* hexagonal In1 Lu1 S2 (space group P6$_{3}$/mmc, no. 194), lattice parameters set to ScInS$_{2}$ values: r2SCAN calculated VBM–CBM gap 0.67 eV